1. Zr4CN3 [Amm2]: HSE06 ΔEf -1.15 eV/atom
2. intermetallic NbVNi2 [Imma]: r2SCAN+rVV10 ΔEf -0.11 eV/atom
3. intermetallic YNi4Cu [F-43m]: HSE06 DOS within ~0.2 eV of EF 0.452 states/eV per atom
4. Rb2MnI5Br [I4mm]: r2SCAN net magnetic moment μ 0.34 Bohr magnetons per atom
5. Nb3Cu [Pm-3n]: HSE06 (remark: doubtful: it includes the strain energy of another functional's geometry) ΔEf 0.10 eV/atom
6. NbMo2Se2Te4 [P-6m2]: rVV10 theoretical bandgap energy 0.00 eV
7. molybdenum zinc antimonide MoZnSb [I4mm]: LDA DOS within ~0.2 eV of EF 0.814 states/eV per atom, Fermi velocity averaged over the Fermi surface 2.650 10⁵ m/s
8. L12 TiPt3: r2SCAN electron-phonon coupling strength λ 0.107, mean free path le of conduction electrons at 300 K 46.74 nm